Simulation summary

pristine C54 TiSi2(001), surface Ti atom (bonded to 8 Si, and to C of the adsorbate; level with the adsorbate-free surface's top heavy atom) beside reacted SiHMe3 (split into C3H9Si (on Si and Ti) and H (on Si and Ti)), 0.64 nm⁻² coverage
functional: RPBE ΔSCF on r2SCAN+rVV10 geometries
remark: its lab check passed, but had no case like this; the thin slab distorts; the surface is metastable, as it has a lower form; other products may be lower
Ti 2p3/2 CLS relative to the substrate component: 0.54 eV

pristine TiN(100), surface Ti atom (bonded to 5 N, and to Si of the adsorbate; 0.1 Å below the adsorbate-free surface's top heavy atom) beside intact adsorbed Si2Cl6, 0.86 nm⁻² coverage
functional: PBEsol ΔSCF on r2SCAN+rVV10 geometries
remark: its lab check passed, but had no case like this; partly dissociated, with a bond stretched by over 18%
Ti 2p3/2 CLS relative to the substrate component: -0.13 eV

hydroxylated anatase TiO2(001) surface (4.7 terminal OH/nm²), surface Ti atom (bonded to 5 O, and to N of the adsorbate; 1.5 Å below the adsorbate-free surface's top heavy atom) beside the adsorbed product of the step O-H* + O-Ti(NMe2)3* → (O)2Ti(NMe2)2* + HNMe2 (earlier: Ti(NMe2)4 binds at O-H and loses NMe2 as HNMe2), 0.78 nm⁻² coverage
functional: HSE06 ΔSCF on r2SCAN+rVV10 geometries
remark: its lab check passed, but had no case like this; the real surface's full reconstruction is left out; the product may have lower forms; less sure, as electrons probably drifted into a level that the hole pulls down; less sure for a transition metal in a compound
Ti 2p3/2 CLS relative to the substrate component: -0.50 eV